DFT results

| compound | symmetry | method | N_v*K* (electrons, HSE06) | HSE06 conduction-band effective mass in the light-mass direction [m₀] | HSE06 conduction-band effective mass in the heavy-mass direction [m₀] | min[E_CB2(k) − E_CB1(k)] for k near the CBM (HSE06) [eV] | assured HSE06 conduction-band complexity factor | assured electron density-of-states effective mass (HSE06) [m₀] |
|---|---|---|---|---|---|---|---|---|
| As₄GeIn₂Zn | #121 | DFT-HSE06 | 0.9 | 0.05 | 0.05 | 1.27 | 0.9 | 0.04 |